Computed values

r²SCAN predicts that an O atom (bonded to 1 Ga and 2 Zn at 1.82 to 1.89 Å) (the higher in coupling of 2 such) in amorphous mixed oxide of indium, gallium and zinc in the atomic proportions 1:1:2 (defect-free, melt-quenched sample 7) (remark: such values missed their lab check; a learned potential made the glass) has a quadrupole coupling C_Q of ¹⁷O of 5.65 MHz and a field-gradient asymmetry η of 0.67.

r²SCAN predicts that an O atom (bonded to 1 In and 2 Zn; 2.84 Å from the defect) at an O vacancy holding one H (charge -1; as H on metal; the missing O was bonded to 4 Zn; nearest metals Zn at 1.6 Å, Zn at 1.8 Å, Zn at 1.8 Å, Zn at 2.3 Å and Zn at 3.1 Å) in amorphous mixed oxide of indium, gallium and zinc in the atomic proportions 1:3:6 (remark: such values missed their lab check; a learned potential made the glass; metals trap two of the electrons, and in HSE06 such forms are almost never as stable as charge +1) has a quadrupole coupling C_Q of ¹⁷O of 5.06 MHz and a field-gradient asymmetry η of 0.20.

HSE06 on r2SCAN geometries gives an O atom (bonded to 3 Ga; 3.24 Å from the defect) at interstitial H (charge -1; as H on metal; nearest metals Ga at 1.5 Å, Ga at 2.7 Å, Ga at 2.8 Å, Ga at 3.2 Å and Zn at 3.4 Å) in amorphous ternary oxide containing gallium and zinc in a mole ratio of 5 to 1 (remark: such values missed their lab check; a learned potential made the glass; usually not the lowest form at this charge) a quadrupole coupling C_Q of ¹⁷O of 6.03 MHz.

r²SCAN gives an O atom (bonded to 2 In and 1 Ga; 3.75 Å from the defect) at an O vacancy (charge +2; the missing O was bonded to 3 In and 1 Ga; nearest metals In at 2.1 Å, Ga at 2.2 Å, In at 2.3 Å, In at 2.6 Å and Ga at 3.4 Å) in amorphous ternary oxide containing indium and gallium in a mole ratio of 1 to 1 (remark: such values missed their lab check; a learned potential made the glass) a quadrupole coupling C_Q of ¹⁷O of 4.41 MHz and a field-gradient asymmetry η of 0.64.

LAK on r2SCAN geometries gives an O atom (bonded to 2 In and 1 Zn; 2.90 Å from the defect) at an O vacancy with one H 2.5 Å away (charge -1; as H on metal; the missing O was bonded to 2 In and 2 Zn; the metals nearest to the vacant site are In at 1.7 Å, Zn at 1.8 Å, In at 2.1 Å, Zn at 2.3 Å and Ga at 3.4 Å) in low-density amorphous structure of InGaZnO₄ at 5.24 grams per cubic centimetre (remark: such values missed their lab check; a learned potential made the glass; it may ionize in a larger cell; metals trap two of the electrons, and in HSE06 such forms are almost never as stable as charge +1) a quadrupole coupling C_Q of ¹⁷O of 5.32 MHz.

r²SCAN gives an O atom (bonded to 4 In at 2.12 to 2.25 Å) in amorphous-phase In₂O₃ (defect-free, melt-quenched sample 7) (remark: such values missed their lab check; a learned potential made the glass) a quadrupole coupling C_Q of ¹⁷O of 1.36 MHz and a field-gradient asymmetry η of 0.74.

r²SCAN gives an O atom (bonded to 2 In and 1 Ga; 2.47 Å from the defect) at an O vacancy with one H 2.5 Å away (charge -1; as H on metal; the missing O was bonded to 3 In; the metals nearest to the vacant site are In at 1.9 Å, In at 2.2 Å, In at 2.4 Å, In at 2.5 Å and Ga at 3.6 Å) in amorphous In-Ga-Zn oxide (In:Ga:Zn = 5:1:6) (remark: such values missed their lab check; a learned potential made the glass; it may ionize in a larger cell; metals trap two of the electrons, and in HSE06 such forms are almost never as stable as charge +1; includes a lasting rearrangement of the glass) a quadrupole coupling C_Q of ¹⁷O of 5.18 MHz and a field-gradient asymmetry η of 0.37.

HSE06 on r2SCAN geometries predicts that an O atom (bonded to 3 In and 1 Ga at 1.95 to 2.39 Å) in amorphous ternary oxide containing indium and gallium in a mole ratio of 2 to 1 (defect-free, melt-quenched sample 4) (remark: such values missed their lab check; a learned potential made the glass) has a quadrupole coupling C_Q of ¹⁷O of 3.14 MHz.